## Ga2BNP2 (space group Cm, #8)
revPBE0 results
calculated band-gap energy: 1.73 eV

## Hf2N2S (space group P-3m1, #164), +0.75% uniaxial strain along [0001]
vdW-DF-cx results
energy relative to the unstrained structure: 0.549 meV/atom
uniaxial stress (+ tensile, − compressive): 1.628 GPa

## Ca2Mg2AsS2Cl (space group Imm2, #44)
LDA results
volume per atom: 21.0 A^3/atom

## Mg2HgZn2Te5 (space group R3m, #160), +4.5% shear strain between [0001] and [11-20]
LDA results
energy relative to the unstrained structure: 2.176 meV/atom
shear stress: 0.497 GPa

## TaV3C2N2 (space group P3m1, #156)
MS0 results
density of electronic states g(E) within roughly 0.2 eV on either side of the Fermi level: 0.684 states/eV per atom

## BaAu2SiTe3Se (space group Cm, #8)
LDA results
remark: doubtful: the gap is so narrow that the bands may be inverted
directional harmonic mean hole mass ⟨1/m_h*⟩⁻¹: 0.456 mₑ

## InGa2B2P5 (space group R3m)
PET-OMAD-S (machine-learned potential) results
bulk elastic modulus: 94 GPa

## BeZnSi2Sb3P (space group P1, #1)
r2SCAN results
directional harmonic mean hole mass ⟨1/m_h*⟩⁻¹: 0.198 mₑ
modulus of rigidity (Hill average): 44.70 GPa
aggregate Young's modulus Y (VRH): 109.7 GPa
frequency of the highest optical mode at Γ in the computed cell: 520.5 cm^-1
mixing enthalpy with respect to I-4 BeZnSi2P4 and I-4 BeZnSi2Sb4: 34.42 meV/atom
Hill-averaged Poisson ratio: 0.226

## VMo2Co9 (space group P-3m1)
r²SCAN+rVV10 results
volume per atom: 10.9 A^3/atom

## Ga2BP3 (space group Cmc21, #36), -0.75% uniaxial strain along [010]
r2SCAN results
min. optical phonon freq. at Γ (imag. as negative): 103.6 cm^-1
mean high-frequency relative permittivity: 9.730
n_avg (long-wavelength limit, mean over directions): 3.119

## YTiAu2Ge2 (space group P3m1, #156)
PBEsol results
Debye characteristic temperature from elastic data: 266.1 K

## HfSnO4 (space group P21/m, #11)
r2SCAN results
volume per atom: 11.5 A^3/atom